Calculated properties

DFT (PBEsol) run on MnCo4Ni3 [P-4m2], +3% biaxial strain in the (100) plane finished: net moment = 1.43 μB per atom
DFT (PBEsol) run on Ba₂RuTaO₆ [P4/mmm, tetragonal], +3.6% biaxial strain in the (001) plane, other dimensions held finished: net moment = 0.13 μB per atom